Simulation summary

Compound	Space group	Case	Functional	Remark	net magnetization [μ_B/atom]
CaFeBiHfO6	R3	-	DFT (PBEsol)	not the ground state	0.5
MnGaSn	I4mm	-	hybrid DFT (HSE06)	-	0.0
ZnCrF6	R-3	-1.2% strain applied along the [0001] axis	hybrid DFT (HSE06)	-	0.2
Nb3CrC4	Pm-3m	+2% (001) biaxial strain, out-of-plane dimension fixed	AM05	-	0.3